Calculated properties

GaIn₄Te₅(100) surface in No. 12, 18.6 Å film by r2SCAN → vacuum work function 4.42 eV